trigonal tantalum heminitride (Ta₂N) [P3̄m1], randomly distributed substitutional B on N sites, concentration 36% on the nitrogen sublattice, 12.1 per 100 sites overall
functional: PBEsol
minimum B–B nearest-neighbor distance: 3.09 Å
minimum B–N nearest-neighbor distance: 3.08 Å
minimum B–Ta nearest-neighbor distance: 2.18 Å
minimum N–N nearest-neighbor distance: 3.07 Å
minimum N–Ta nearest-neighbor distance: 2.15 Å
minimum Ta–Ta nearest-neighbor distance: 2.92 Å